{"formula": "c-CeO2(111) (fluorite, Fm-3m, free-standing slab, 6 cation layers)", "case": "1×2 cell, bare, doped with 2 La for Ce and 1 O vacancy per 102 Å² cell, dopants in the second cation layer", "xc": "r2SCAN+rVV10", "remark": "not checked against measurements", "⟨ECoN⟩ of La": 7.85, "average La bond length [Å]": 2.469, "average atoms-in-molecules (AIM) charge on lanthanum [e]": 2.16, "La–La nearest-neighbour separation [Å]": 3.84, "shortest La–V_O distance [Å]": 4.45, "mean bond-vector change far from the dopant atoms [Å]": 0.00}
{"formula": "a free-standing (001) film of 6 cation layers cut from monoclinic (P21/c) Hf0.5Zr0.5O2", "case": "Hf and Zr in alternate planes, 2×1 cell, bare, doped with 1 La for Hf and 1 F for O per 53 Å² cell, dopants in the outermost cation layer at the face with the lower vacuum level before doping", "xc": "r2SCAN+rVV10", "remark": "not checked against measurements", "⟨ECoN⟩ of La": 4.0, "average La bond length [Å]": 2.321, "average atoms-in-molecules (AIM) charge on lanthanum [e]": 2.18, "mean cation-only coordination number of F": 2, "average F bond length [Å]": 2.370, "average atoms-in-molecules (AIM) charge on fluorine [e]": -0.79}